First-principles data

Within PBEsol+DMFT, tetragonal V3NP (space group I4/mcm, no. 140) (using the Cr3NP cell parameters) is found to have a maximum dynamically screened moment of a d shell in the paramagnetic state of 0.368 μ_B, a max. instantaneous d moment of 1.869 μ_B and a quasiparticle mass enhancement factor m*/mb of 1.343.

hexagonal Ag2Nb (space group P6/mmm, no. 191) (sheared by +2.25% between the [0001] and [1-100] axes) was studied in PBEsol+DMFT, where its maximum dynamically screened moment of a d shell in the paramagnetic state equals 0.152 μ_B, its max. instantaneous d moment equals 1.803 μ_B and its quasiparticle mass enhancement factor m*/mb equals 1.153.